DFT results

crystal & space group & system & theory & remark & result \\
\hline
ordered Ga$_{0.5}$Al$_{0.5}$As$_{0.5}$Sb$_{0.5}$ & P3m1 & +1.2% axial strain in the [1$\bar{1}$00] direction & PBE+D3 & - & strain energy 0.923 meV/atom; uniaxial tensile stress (negative in compression) 0.977 GPa \\
Ca3SiSe & Imma & -2% biaxial strain in the (001) plane & MACE-MPA-0+D3(BJ) (machine-learned potential) & - & strain energy 3.286 meV/atom; average in-plane stress (σ$_{xx}$ + σ$_{yy}$)/2 (tensile > 0) -0.951 GPa \\
WSe$_2$ (tungsten selenide) & - & freestanding sheet, ε$_{biax}$ = +3% in plane & GFN1-xTB (tight binding) & - & strain energy 20.53 meV/atom; mean in-plane 2D stress (positive = tensile) 3.309 N/m \\
8H-SiC & P63mc & -0.8% uniaxial strain along [1-100] & Tersoff (force field) & - & strain energy 1.024 meV/atom; uniaxial tensile stress (negative in compression) -4.063 GPa \\
ordered Sn$_{0.25}$Ge$_{0.125}$Si$_{0.625}$ & R3m & +1% (100) biaxial strain & PET-OMat-S (machine-learned potential) & - & strain energy 2.100 meV/atom; average in-plane stress (σ$_{xx}$ + σ$_{yy}$)/2 (tensile > 0) 1.371 GPa \\
WS$_2$ (tungsten sulfide) & - & freestanding sheet, ε$_{biax}$ = +2% in plane & MACE-MPA-0 (machine-learned potential) & - & strain energy 10.12 meV/atom; mean in-plane 2D stress (positive = tensile) 2.507 N/m \\
ordered InSe$_{0.75}$S$_{0.25}$ & P3m1 & -1% (0001) biaxial strain & PBE+D3(BJ) & - & strain energy 1.451 meV/atom; average in-plane stress (σ$_{xx}$ + σ$_{yy}$)/2 (tensile > 0) -0.810 GPa \\
β-NiAl & - & -0.8% (110) biaxial strain & EAM (force field) & - & strain energy 1.515 meV/atom; average in-plane stress (σ$_{xx}$ + σ$_{yy}$)/2 (tensile > 0) -2.730 GPa \\
HfZrTi2O8 & Pm & -1% biaxial strain in the (001) plane & MACE-MPA-0+D3(BJ) (machine-learned potential) & - & strain energy 2.030 meV/atom; average in-plane stress (σ$_{xx}$ + σ$_{yy}$)/2 (tensile > 0) -2.766 GPa \\
ordered In$_{0.5}$Ga$_{1.5}$O$_3$ & Cm & +1.5% (001) biaxial strain & GFN1-xTB (tight binding) & - & strain energy 3.834 meV/atom; average in-plane stress (σ$_{xx}$ + σ$_{yy}$)/2 (tensile > 0) 3.375 GPa \\
hexagonal LiO & P63/mmc & +1% uniaxial strain along [11-20], other dimensions held & PET-MAD-S 1.6 (machine-learned potential) & - & strain energy 0.452 meV/atom; uniaxial tensile stress (negative in compression) 1.832 GPa \\
NaSbTe$_2$ & R$\bar{3}$m & +1.2% axial strain in the [0001] direction & CHGNet 0.3.0 (machine-learned potential) & - & strain energy 0.088 meV/atom; uniaxial tensile stress (negative in compression) 0.076 GPa \\
Ca$_3$AsSb & Pm$\bar{3}$m & +1.2% axial strain in the [110] direction & PET-OMat-S (machine-learned potential) & - & strain energy 0.659 meV/atom; uniaxial tensile stress (negative in compression) 0.535 GPa \\
wolframite-type ScTaO$_4$ & - & -1.5% (001) biaxial strain & BLYP & - & strain energy 4.933 meV/atom; average in-plane stress (σ$_{xx}$ + σ$_{yy}$)/2 (tensile > 0) -4.452 GPa \\
ordered Sn$_{0.3125}$Ge$_{0.3125}$Si$_{0.375}$ & Cm & +1.5% (001) biaxial strain & GGA-PBEsol & - & strain energy 3.817 meV/atom; average in-plane stress (σ$_{xx}$ + σ$_{yy}$)/2 (tensile > 0) 1.592 GPa \\
BaSrHf2O6 & P4/mmm & -1.5% biaxial strain in the (001) plane, other dimensions held & GGA-PBEsol & doubtful & strain energy 9.564 meV/atom \\
SnSi$_2$CGe$_2$ & Cm & +2.4% (001) biaxial strain & PET-MAD-S 1.6 (machine-learned potential) & - & strain energy 11.05 meV/atom; average in-plane stress (σ$_{xx}$ + σ$_{yy}$)/2 (tensile > 0) 3.786 GPa \\
Rb2PtI6 & Fm-3m & +3% biaxial strain in the (001) plane & GGA-PBEsol & - & strain energy 2.429 meV/atom; average in-plane stress (σ$_{xx}$ + σ$_{yy}$)/2 (tensile > 0) 0.285 GPa \\
HfZr$_4$C$_2$N$_3$ & Cm & -2.4% (001) biaxial strain & PET-MAD-S 1.6 (machine-learned potential) & - & strain energy 22.26 meV/atom; average in-plane stress (σ$_{xx}$ + σ$_{yy}$)/2 (tensile > 0) -12.45 GPa \\
SrPbTi2O6 & P4/mmm & +1.2% biaxial strain in the (001) plane & PET-OMAD-S (machine-learned potential) & - & strain energy 3.553 meV/atom; average in-plane stress (σ$_{xx}$ + σ$_{yy}$)/2 (tensile > 0) 3.906 GPa \\
wurtzite BN & - & -3% (0001) biaxial strain & PET-MAD-S 1.6 (machine-learned potential) & - & strain energy 37.01 meV/atom; average in-plane stress (σ$_{xx}$ + σ$_{yy}$)/2 (tensile > 0) -35.91 GPa \\
ordered Ge$_{0.2}$Si$_{0.8}$ & Cm & -0.5% (100) biaxial strain & PET-OMat-S (machine-learned potential) & - & strain energy 0.632 meV/atom; average in-plane stress (σ$_{xx}$ + σ$_{yy}$)/2 (tensile > 0) -0.950 GPa \\
WMoN2 & Pmm2 & -3% biaxial strain in the (100) plane & r²SCAN & - & strain energy 46.47 meV/atom; average in-plane stress (σ$_{xx}$ + σ$_{yy}$)/2 (tensile > 0) -25.40 GPa \\
FePtPdNi & Pmmm & +3% biaxial strain in the (001) plane, other dimensions held & MACE-MPA-0 (machine-learned potential) & - & strain energy 28.55 meV/atom; average in-plane stress (σ$_{xx}$ + σ$_{yy}$)/2 (tensile > 0) 10.48 GPa \\
Na$_2$CuF$_4$ (sodium copper fluoride) & P2$_1$/c & +1% axial strain in the [010] direction & SevenNet-l3i5 (machine-learned potential) & - & strain energy 0.165 meV/atom; uniaxial tensile stress (negative in compression) 0.416 GPa \\
Ti$_2$Mo$_2$CN & I$\bar{4}$m2 & -1.2% (100) biaxial strain & PET-OMAD-S (machine-learned potential) & - & strain energy 4.139 meV/atom; average in-plane stress (σ$_{xx}$ + σ$_{yy}$)/2 (tensile > 0) -4.528 GPa \\
VTaCSi & R3m & -2% uniaxial strain along [0001] & PET-MAD-S 1.6 (machine-learned potential) & - & strain energy 4.691 meV/atom; uniaxial tensile stress (negative in compression) -5.850 GPa \\
LiLaTiO$_4$ (lithium lanthanum titanium oxide) & P4/nmm & under biaxial strain of -2.25% in the (001) plane, other dimensions fixed & PBE+D3(BJ) & - & strain energy 13.00 meV/atom; average in-plane stress (σ$_{xx}$ + σ$_{yy}$)/2 (tensile > 0) -8.048 GPa \\
ordered Sn$_{0.25}$Ge$_{0.625}$Si$_{0.125}$ & Pm & uniaxial [100] strain of +4.5%, laterally clamped & GGA-PBE & - & strain energy 15.78 meV/atom; uniaxial tensile stress (negative in compression) 4.052 GPa \\
rhombohedral BaTiO$_3$ & - & -0.5% axial strain in the [0001] direction & GGA-PBE & - & strain energy 0.262 meV/atom; uniaxial tensile stress (negative in compression) -0.988 GPa \\
novgorodovaite (CaCH$_2$O$_3$Cl) & - & under biaxial strain of +2% in the (001) plane, other dimensions fixed & GGA-PBEsol & - & strain energy 3.843 meV/atom; average in-plane stress (σ$_{xx}$ + σ$_{yy}$)/2 (tensile > 0) 2.958 GPa \\
Pb3ZrTi2O9 & Pmm2 & +0.75% uniaxial strain along [100] & MACE-MPA-0 (machine-learned potential) & doubtful: it relaxed to a cell whose proportions differ from the given one's by over 8% & strain energy 0.259 meV/atom; uniaxial tensile stress (negative in compression) 0.741 GPa \\